monoclinic Ga2O3, (H_i–Be_Ga) defect complex by r2SCAN meta-GGA → binding energy of the complex for Be_Ga^0 + H_i^+ ⇌ (Be_Ga-H_i)^+ (energy released on pairing) 0.46 eV, binding energy of the complex for Be_Ga^- + H_i^+ ⇌ (Be_Ga-H_i)^0 (energy released on pairing) 0.96 eV
Si, (N_Si–B_Si) defect complex by HSE06 hybrid DFT → binding energy of the complex for B_Si^- + N_Si^+ ⇌ (B_Si-N_Si)^0 (energy released on pairing) 0.55 eV, binding energy of the complex for B_Si^- + N_Si^0 ⇌ (B_Si-N_Si)^- (energy released on pairing) 0.05 eV
anatase TiO2 [I4_1/amd], (Y_Ti–Nb_Ti) defect complex by HSE06 hybrid DFT → binding energy of the complex for Fermi energy at mid-gap (energy released on pairing) 0.09 eV, binding energy of the complex for Fermi energy at the conduction band edge (energy released on pairing) 0.09 eV, binding energy of the complex for neutral defects (energy released on pairing) 2.79 eV
GaN, (Si_Ga–C_Ga) defect complex by HSE06 hybrid DFT → binding energy of the complex for C_Ga^+ + Si_Ga^+ ⇌ (C_Ga-Si_Ga)^2+ (energy released on pairing) -0.04 eV, binding energy of the complex for C_Ga^+ + Si_Ga^+ + e⁻ ⇌ (C_Ga-Si_Ga)^+ (energy released on pairing) 0.59 eV
hexagonal La2O3, (N_O–Hf_La) defect complex by r2SCAN meta-GGA (remark: Hf_La–N_O(+5) may not be converged; N_O(+4) may not be converged) → binding energy of the complex for Hf_La^+ + N_O^4+ ⇌ (Hf_La-N_O)^5+ (energy released on pairing) 0.47 eV
3C-SiC, (O_C–C_Si) defect complex by HSE06 hybrid DFT → binding energy of the complex for C_Si^0 + O_C^2+ ⇌ (C_Si-O_C)^2+ (energy released on pairing) 1.49 eV, binding energy of the complex for C_Si^0 + O_C^+ ⇌ (C_Si-O_C)^+ (energy released on pairing) 2.07 eV
cubic Y2O3 [Ia-3], Ca on Y's site next to Si on Y's site by HSE06 hybrid DFT (remark: the host may rearrange around Ca_Y–Si_Y(+2)) → binding energy of the complex for Ca_Y^0 + Si_Y^2+ ⇌ (Ca_Y-Si_Y)^2+ (energy released on pairing) 0.91 eV
α-quartz SiO2 [P3_221], (V_Si–S_O) defect complex by PBE0 → binding energy of the complex for S_O^0 + V_Si^0 ⇌ (S_O-V_Si)^0 (energy released on pairing) 6.76 eV
CdTe, (In_Cd–As_Te) defect complex by r2SCAN meta-GGA → binding energy of the complex for As_Te^- + In_Cd^+ ⇌ (As_Te-In_Cd)^0 (energy released on pairing) 0.59 eV
monoclinic ZrO2 [P21/c], Ca on Zr's site next to Ge on Zr's site by PBE0 (remark: the host may rearrange around Ca_Zr–Ge_Zr(0); the host may rearrange around Ca_Zr(0)) → binding energy of the complex for Ca_Zr^0 + Ge_Zr^0 ⇌ (Ca_Zr-Ge_Zr)^0 (energy released on pairing) 0.93 eV
monoclinic ordered Hf0.5Zr0.5O2 [Pc], (W_Hf–Mg_Hf) defect complex, long-range-ordered alloy by HSE06 hybrid DFT (remark: the host may rearrange around Mg_Hf–W_Hf(+3); the host may rearrange around Mg_Hf(+1); a lower state of Mg_Hf(+1) may be missing) → binding energy of the complex for Mg_Hf^+ + W_Hf^2+ ⇌ (Mg_Hf-W_Hf)^3+ (energy released on pairing) 0.15 eV
ZnO, (Mg_Zn–In_Zn) defect complex by r2SCAN meta-GGA → binding energy of the complex for In_Zn^+ + Mg_Zn^0 ⇌ (In_Zn-Mg_Zn)^+ (energy released on pairing) -0.01 eV